Simulation summary

Compound	Method	Remark	Result
AlAs₁₋ₓPₓ (x = 0.1875)/AlₓGa₁₋ₓAs (x = 0.5625), pseudomorphic on GaAs(110)	HSE06 + SOC	-	E_c(Al₀.₅₆₂₅Ga₀.₄₃₇₅As) - E_c(AlAs₀.₈₁₂₅P₀.₁₈₇₅) 0.298 eV; E_v(AlAs₀.₈₁₂₅P₀.₁₈₇₅) - E_v(Al₀.₅₆₂₅Ga₀.₄₃₇₅As) -0.341 eV; theoretical E_g(AlAs₀.₈₁₂₅P₀.₁₈₇₅) 1.986 eV; theoretical E_g(Al₀.₅₆₂₅Ga₀.₄₃₇₅As) 1.943 eV
HgₓZn₁₋ₓTe (x = 0.0625)/InₓGa₁₋ₓAs (x = 0.875), pseudomorphic on GaSb(110)	HSE06 + SOC	this method failed a lab check: barrier for electrons	E_c(In₀.₈₇₅Ga₀.₁₂₅As) - E_c(Hg₀.₀₆₂₅Zn₀.₉₃₇₅Te) -1.505 eV
Si₁₋ₓGeₓ (x = 0.0625)/Si₁₋ₓGeₓ (x = 0.1875), pseudomorphic on Si₀.₇₅Ge₀.₂₅(001)	HSE06 + SOC	-	E_c(Si₀.₈₁₂₅Ge₀.₁₈₇₅) - E_c(Si₀.₉₃₇₅Ge₀.₀₆₂₅) 0.098 eV; E_v(Si₀.₉₃₇₅Ge₀.₀₆₂₅) - E_v(Si₀.₈₁₂₅Ge₀.₁₈₇₅) -0.069 eV; theoretical E_g(Si₀.₉₃₇₅Ge₀.₀₆₂₅) 0.978 eV; theoretical E_g(Si₀.₈₁₂₅Ge₀.₁₈₇₅) 1.007 eV
Hg₀.₂₅Zn₀.₃₁₂₅Cd₀.₄₃₇₅Te/MgSe₁₋ₓTeₓ (x = 0.9375), pseudomorphic on MgSe₀.₀₆₂₅Te₀.₉₃₇₅(001)	HSE06 + SOC	-	E_c(MgSe₀.₀₆₂₅Te₀.₉₃₇₅) - E_c(Hg₀.₂₅Zn₀.₃₁₂₅Cd₀.₄₃₇₅Te) 1.108 eV; E_v(Hg₀.₂₅Zn₀.₃₁₂₅Cd₀.₄₃₇₅Te) - E_v(MgSe₀.₀₆₂₅Te₀.₉₃₇₅) 0.870 eV; theoretical E_g(Hg₀.₂₅Zn₀.₃₁₂₅Cd₀.₄₃₇₅Te) 0.939 eV; theoretical E_g(MgSe₀.₀₆₂₅Te₀.₉₃₇₅) 2.918 eV
InₓGa₁₋ₓAs (x = 0.375)/InₓGa₁₋ₓAs (x = 0.625), pseudomorphic on In₀.₆₂₅Ga₀.₃₇₅As(001)	HSE06 + SOC	-	E_c(In₀.₆₂₅Ga₀.₃₇₅As) - E_c(In₀.₃₇₅Ga₀.₆₂₅As) -0.071 eV; E_v(In₀.₃₇₅Ga₀.₆₂₅As) - E_v(In₀.₆₂₅Ga₀.₃₇₅As) 0.072 eV; theoretical E_g(In₀.₃₇₅Ga₀.₆₂₅As) 0.520 eV; theoretical E_g(In₀.₆₂₅Ga₀.₃₇₅As) 0.520 eV
NaNbO3/LaAlO3 on LaAlO3(001)	a dielectric-dependent hybrid + SOC	this method failed a lab check: barrier for electrons	E_c(LaAlO₃) - E_c(NaNbO₃) 2.236 eV
BaTiO₃/LaAlₓLu₁₋ₓO₃ (x = 0.75), pseudomorphic on SrTiO₃(001)	a dielectric-dependent hybrid + SOC	this method failed a lab check: barrier for electrons	E_c(LaAl₀.₇₅Lu₀.₂₅O₃) - E_c(BaTiO₃) 2.862 eV
In₀.₀₆₂₅Al₀.₅Ga₀.₄₃₇₅N/AlN, pseudomorphic on Al₀.₃₇₅Ga₀.₆₂₅N(0001)	HSE06 + SOC	-	E_c(AlN) - E_c(In₀.₀₆₂₅Al₀.₅Ga₀.₄₃₇₅N) 1.051 eV; theoretical E_g(In₀.₀₆₂₅Al₀.₅Ga₀.₄₃₇₅N) 3.836 eV; theoretical E_g(AlN) 5.286 eV
ZnSe₁₋ₓTeₓ (x = 0.9375)/Hg₀.₁₂₅Zn₀.₈₇₅S₀.₁₈₇₅Te₀.₈₁₂₅, pseudomorphic on Cd₀.₃₁₂₅Mg₀.₆₈₇₅Se(001)	HSE06 + SOC	-	E_c(Hg₀.₁₂₅Zn₀.₈₇₅S₀.₁₈₇₅Te₀.₈₁₂₅) - E_c(ZnSe₀.₀₆₂₅Te₀.₉₃₇₅) -0.490 eV; E_v(ZnSe₀.₀₆₂₅Te₀.₉₃₇₅) - E_v(Hg₀.₁₂₅Zn₀.₈₇₅S₀.₁₈₇₅Te₀.₈₁₂₅) 0.074 eV; theoretical E_g(ZnSe₀.₀₆₂₅Te₀.₉₃₇₅) 1.938 eV; theoretical E_g(Hg₀.₁₂₅Zn₀.₈₇₅S₀.₁₈₇₅Te₀.₈₁₂₅) 1.522 eV
AlAs₁₋ₓSbₓ (x = 0.625)/In₀.₆₈₇₅Al₀.₁₈₇₅Ga₀.₁₂₅As, pseudomorphic on GaAs₀.₁₈₇₅Sb₀.₈₁₂₅(001)	HSE06 + SOC	-	E_c(In₀.₆₈₇₅Al₀.₁₈₇₅Ga₀.₁₂₅As) - E_c(AlAs₀.₃₇₅Sb₀.₆₂₅) -0.886 eV; E_v(AlAs₀.₃₇₅Sb₀.₆₂₅) - E_v(In₀.₆₈₇₅Al₀.₁₈₇₅Ga₀.₁₂₅As) 0.108 eV; theoretical E_g(AlAs₀.₃₇₅Sb₀.₆₂₅) 1.433 eV; theoretical E_g(In₀.₆₈₇₅Al₀.₁₈₇₅Ga₀.₁₂₅As) 0.656 eV
Al₀.₆₈₇₅Ga₀.₃₁₂₅As₀.₁₈₇₅Sb₀.₈₁₂₅/InAs, pseudomorphic on InAs(001)	HSE06 + SOC	-	E_c(InAs) - E_c(Al₀.₆₈₇₅Ga₀.₃₁₂₅As₀.₁₈₇₅Sb₀.₈₁₂₅) -1.332 eV; E_v(Al₀.₆₈₇₅Ga₀.₃₁₂₅As₀.₁₈₇₅Sb₀.₈₁₂₅) - E_v(InAs) 0.252 eV; theoretical E_g(Al₀.₆₈₇₅Ga₀.₃₁₂₅As₀.₁₈₇₅Sb₀.₈₁₂₅) 1.379 eV; theoretical E_g(InAs) 0.300 eV
Si₁₋ₓGeₓ (x = 0.875)/Al₀.₆₂₅Ga₀.₃₇₅As₀.₈₇₅P₀.₁₂₅, pseudomorphic on Ge(110)	HSE06 + SOC	this method failed a lab check: barrier for electrons	E_c(Al₀.₆₂₅Ga₀.₃₇₅As₀.₈₇₅P₀.₁₂₅) - E_c(Si₀.₁₂₅Ge₀.₈₇₅) 0.213 eV